Computed values

[PBE0@PBE] vacancy-ordered double perovskite cesium tin(IV) bromide (111) surface, slab thickness = 6.2 Å: calculated energy gap = 3.69 eV
[HSE06+D3] InSnSe₃ (space group P3̄1m, #162), 2D sheet, 2-layer stack: calculated energy gap = 1.28 eV
[vdW-DF-cx] BaMg, (101) film, about 12 Å thick: calculated energy gap = 0.00 eV
[hybrid DFT (HSE06)] HfPdNiAl (space group P6₃mc, #186): calculated energy gap = 0.00 eV
[DFT-PBEsol] Pd₄Ni₂Pt₃ (space group Fmm2, #42): calculated energy gap = 0.00 eV
[DFT (r2SCAN)] AcSCl (110) surface (space group F4̄3m, #216), slab thickness = 17.2 Å: calculated energy gap = 3.60 eV
[hybrid DFT (HSE06)] Ag₈Cu, (100) slab, roughly 9 Å in thickness, a {731} face of the cubic parent, outermost silver substituted with zinc: calculated energy gap = 0.00 eV
[hybrid DFT (HSE06)] Cs₃TaPo₄ (space group I4̄3m, #217): calculated energy gap = 1.96 eV
[hybrid DFT (HSE06)] Pt2CuAl (space group I4/mmm), (100) surface, 8.0 Å film: calculated energy gap = 0.00 eV
[rev-vdW-DF2] Hf₃TiS₂Se₆ (space group C2, #5), 2D sheet, 2-layer stack (remark: doubtful: the cells may differ in a second way, such as a distortion that only some of them made, so their differences needn't come from the stated change): calculated energy gap = 0.33 eV
[HSE06+D3] PtOF₂ (space group Pca2₁, #29): calculated energy gap = 2.39 eV
[HSEsol] Ti5Mo (space group P-1): calculated energy gap = 0.00 eV